Task: estimate the scalar-relativistic r2SCAN result for an isolated pair of neutral Mg and Fe atoms (lowest electronic state found, the interaction energy over the bare nuclei's repulsion) (remark: not checked against measurements).
Answer: screening function φ(1.6 Å) 0.00167, screening function φ(1.8 Å) 0.000729, screening function φ(2 Å) 0.000153, screening function φ(2.2 Å) -0.000169 and screening function φ(2.4 Å) -0.000314

Task: estimate the transition-state theory on optB88-vdW//r2SCAN+rVV10 result for (cyclopentadienyl)tris(dimethylamido)hafnium adsorbed on a full inhibitor layer of butanoic acid (bound by nPrCOOH + OH* → C4H7O2* + H2O; 5.0 per nm²), less one molecule per cell, on a-HfO2 (6.7 OH/nm²) (1.19 nm² surface unit cell, gas-phase pressure of 10 Pa) (remark: not checked against measurements; one patch of a glass that a learned potential made; with estimated vibrations).
Answer: lg θ_eq for molecular adsorption at 250 °C, with no reactions considered -4.0

Q: What does transition-state theory on ωB97M-V//r2SCAN+rVV10 give for methoxo(methyl)bis(methylcyclopentadienyl)hafnium adsorbed on a full inhibitor layer of acetic acid (bound by AcOH + NH2* → C2H3O2* + NH3; 4.3 per nm²) on amorphous Si3N4 with 4.3 NH2 and 4.3 NH per nm² (1.16 nm² cell, gas at 10 Pa) (remark: not checked against measurements; one patch of a glass that a learned potential made; the slab has a lower form; with estimated vibrations)?
A: The lg θ_eq for molecular adsorption at 250 °C, with no reactions considered is -6.3.

Task: estimate the LAK result for ZrBe2 (space group P6/mmm) (r2SCAN-optimized geometry) (remark: the lattice has imaginary phonons at 295 K in one or more functionals).
Answer: ballistic conductance per unit area across the (0001) plane 0.925 ×10¹⁵ S/m², ballistic conductance per unit area across the (10-10) plane 0.666 ×10¹⁵ S/m², ballistic conductance per unit area across the (11-20) plane 0.680 ×10¹⁵ S/m² and ballistic conductance per unit area across the (10-11) plane 0.841 ×10¹⁵ S/m²

Task: estimate the rev-vdW-DF2 result for Co/Si-terminated CoSi(100) with one Co atom 3.0 Å below the surface replaced by Zn.
Answer: perpendicular height of zinc measured from the outermost atoms of the clean surface -2.90 Å, Zn displacement from the ideal lattice site 0.17 Å, distance from the zinc atom to its nearest silicon neighbor 2.45 Å, distance from the zinc atom to its nearest cobalt neighbor 2.54 Å, Bader net atomic charge Q(Zn) 0.19 e and max. host atom displacement 0.32 Å

Q: What does r2SCAN with a full core hole give for an O atom (neighbours Ga at 1.83 Å (which has 4 O), Zn at 2.06 Å (5 O), In at 2.12 Å (5 O), Zn at 2.14 Å (5 O)) in amorphous InGaZnO4 (defect-free, quenched sample 5, 1 eV broadening, energy scale calibrated to ZnO's measured peak) (remark: not checked against measurements; a learned potential made the glass)?
A: The oxygen K-edge photoabsorption cross section at peak 1 of 2 is 1.37 Mb and the O K-edge XANES peak height (absolute cross section, 2nd of 2 peaks) is 0.41 Mb.

Q: What does HSE06 on r2SCAN+rVV10 geometries give for perovskite SrTiO3 with 1 Ga for Ti and 1 Nb for Ti in 8 formula units (lowest arrangement found, stress-free, space group P1) (remark: not checked against measurements)?
A: The computed band-gap energy is 3.49 eV.

Task: estimate the rev-vdW-DF2 result for MoCl on the (110) surface of molybdenum precovered with 14.3 silicon atoms per nm² (slab cell with a surface area of 1.12 nm²) (remark: this method missed its lab check on clean surfaces; the surface itself rearranges).
Answer: formation energy referenced to solid Mo and gas-phase HCl and H2 -1.14 eV and adsorption energy difference from the bare surface (positive if weaker) -0.41 eV

Q: What does r2SCAN ΔSCF give for a hydrogen interstitial neighboring a substitutional carbon impurity at the oxygen site in α-quartz silica (space group P3221) (charge +1, atom: Si with 3 O at 1.59 to 1.61 Å and 1 C at 1.87 Å, 1.9 Å from the defect) (remark: such values missed their lab check; the frozen core may make Si's shifts 10 to 20% too large)?
A: The initial-state contribution to the Si 2p core-level shift relative to the perfect crystal is 1.08 eV.

Task: estimate the HSE06-D3//r2SCAN+rVV10 result for SiCl4 adsorption on GaAs(110) bearing Ga–OH and As–H terminations, one per top atom (coverage 0.74 per nm², reacted: split into SiOHCl3 (with OH from the surface, unbound) and Cl (on Ga), 1 Si-Cl bond opened) (remark: not checked against measurements; the surface is metastable, as it has a lower form; other products may be lower).
Answer: adsorption energy of the reacted state relative to the gas-phase molecule (negative if exothermic) -2.02 eV

Q: What does HSE06 on r2SCAN geometries give for an O atom (bonded to 2 In and 2 Zn; 3.09 Å from the defect) at an O vacancy holding two H (charge +2; as one H on metal and a hydroxyl; the missing O was bonded to 2 In and 2 Zn; nearest metals In at 2.0 Å, Zn at 2.1 Å, In at 2.7 Å, Zn at 3.3 Å and Zn at 3.4 Å) in amorphous In-Zn-O with In:Zn = 2:1 (remark: such values missed their lab check; a learned potential made the glass)?
A: The ¹⁷O quadrupolar coupling constant C_Q is -1.91 MHz.

Q: What does rev-vdW-DF2 give for the bond-breaking step that turns adsorbed Ti(NH3)Br3 into adsorbed Ti(NH3)Br2 plus bromine adatom on N/Ti-terminated TiN(100)?
A: The Ti–Br distance in the transition state, breaking bond is 3.92 Å, the rigid-slab imaginary frequency at the first-order saddle point, given as a positive number is 34 cm⁻¹, the transition-state net Bader charge of the adsorbate is -0.48 e and the ZPE correction to E_a,fwd is -0.01 eV.

Task: estimate the PBEsol on r2SCAN+rVV10 geometries result for a free-standing Hf0.5Zr0.5O2 slab (parent phase: polar orthorhombic Pca21, orientation: (010), cation layers: 6) (clean slab, biaxial strain of +1.5%, polar axis along c, alternating Hf/Zr layers) (remark: not checked against measurements; it may have no barrier to the lower form; only metastable).
Answer: E_surf (mean of both faces, relative to the equally strained crystal) 1.72 J/m2, energy relative to the unstrained bulk monoclinic (P21/c) phase 566.2 meV per cation and absolute vacuum-level difference between the two surfaces 0.00 eV

Task: estimate the ωB97M-V without VV10//ωB97X-D3(BJ) result for gaseous PtH (name: platinum monohydride) (remark: not checked against measurements).
Answer: mean static electronic polarizability volume α′ 5.37 Å^3

Task: estimate the r2SCAN+rVV10 result for EtOH adsorbed on hydroxylated wurtzite ZnO(0001), with 5.6 bridging OH per nm² (coverage 0.92 per nm², intact) (remark: not checked against measurements; the slab has an unscreened polarization field; at best metastable, as a reacted form is lower in r2SCAN+rVV10; a bond of the surface opens).
Answer: E_slab+ads − E_slab − E_ads,free -1.24 eV

Q: What does rev-vdW-DF2 give for the decomposition of surface-bound NiO(CH2CHCH2) to surface-bound Ni(CH2CHCH2) and oxygen adatom on Ni(111) (remark: this method missed its lab check; the saddle has no imaginary mode on a rigid slab)?
A: The intrinsic activation energy of the surface step, from the adsorbed reactant is 0.40 eV.